Simulation summary

Crystal	Symmetry	Theory	Theoretical energy band gap [eV]
PbAtI	#8	DFT-HSE06	2.52